Simulation summary

ZnInGaO4 (R3m), B on O's site, ordered model, (3 Ga + 1 Zn)-coordinated O site, charge +3, B relaxed off the site, like an interstitial beside a vacancy | r2SCAN (remark: its structure depends on the supercell's size) | on-site force constant of B (softest direction) 16.4 eV/Å² | on-site force constant of B (intermediate direction) 40.2 eV/Å² | on-site force constant of B (stiffest direction) 41.3 eV/Å²